DFT results

compound; space group; system; functional; D(E) averaged from about 0.2 eV below to about 0.2 eV above EF [states/eV per atom]; avg. Fermi velocity vF [10⁵ m/s]
rhombohedral Hf2CN; R-3m; +1% biaxial strain in the (11-20) plane; DFT (LDA); 0.234; 8.743